Calculated properties

Crystal	Symmetry	Method	Result
RbCeMnTe3	Cmcm, #63	r2SCAN+rVV10	computed smallest direct gap 0.98 eV; computed band gap including spin-orbit coupling 0.93 eV
TlSrBr3	P21/m	HSE06	computed smallest direct gap 4.54 eV; computed band gap including spin-orbit coupling 4.21 eV; computed E_g^dir (with SOC) 4.33 eV